Computed values

Task: estimate the HSE result for ordered ZnSe0.75Te0.25 (No. 160).
Answer: calculated bandgap energy 1.5 eV

Task: estimate the GW (G₀W₀@r2SCAN) result for RhAsS (No. 198).
Answer: calculated bandgap energy 2.0 eV
In experiments on RhAsS (phase not stated), the band gap is 1.2 eV.

Task: estimate the HSE result for BaNiF6 (R-3m) (+2% uniaxial strain along [1-100], other dimensions held).
Answer: calculated bandgap energy 3.9 eV

Task: estimate the GGA-PBEsol result for Hf4C3N (Cmmm).
Answer: calculated bandgap energy 0.0 eV